Computed values

[r²SCAN+U] β-NaFeO2-type lithium iron(III) oxide (remark: without LO-TO splitting): maximum zone-center phonon frequency (no LO-TO splitting) = 687 cm-1